{"compound": "CaGd₂BeAl₂Si₂O₁₂", "space_group": "No. 142", "method": "an estimate of Ce³⁺'s light (r2SCAN+U ΔSCF and a learned potential's force constants)", "Ce(III) luminescence Stokes shift (est.) [eV]": 0.34, "estimated bandwidth of each component of the Ce³⁺ emission doublet at 300 K [meV]": 256}
{"compound": "ilmenite-type ZnSiO3", "space_group": "R-3", "system": "(0001) surface", "method": "RPBE", "hydrogen adsorption energy calculated with the RPBE functional [eV]": 1.22}
{"compound": "HfTi2HgC2Bi", "space_group": "R3m", "method": "r²SCAN", "mass density [g cm⁻³]": 10.25, "energy above the convex hull of competing phases [meV atom⁻¹]": 38, "energy of cohesion [eV/atom]": 5.50, "DOS at the Fermi level [per eV per atom]": 0.49}
{"compound": "WBSe3", "space_group": "R3m", "method": "HSEsol", "theoretical band-gap energy [eV]": 1.93}
{"compound": "ordered NaAgGa₀.₂₅Al₁.₇₅O₄", "space_group": "No. 1", "method": "HSE06", "theoretical E_g (with SOC) [eV]": 3.13}
{"compound": "Ti₂Fe₄AlSiH", "space_group": "No. 47", "method": "r²SCAN", "mass density [g cm⁻³]": 6.52, "energy above the convex hull of competing phases [meV atom⁻¹]": 100, "energy of cohesion [eV/atom]": 4.63, "DOS at the Fermi level [per eV per atom]": 0.02}
{"compound": "SrGa2Te4", "space_group": "I422", "method": "r²SCAN", "ion-clamped dielectric constant (r²SCAN)": 8.40}
{"compound": "(1 1 0)-oriented Cs₃GdF₆ surface", "space_group": "No. 206", "method": "r2SCAN+rVV10", "surface formation energy [J m⁻²]": 0.31}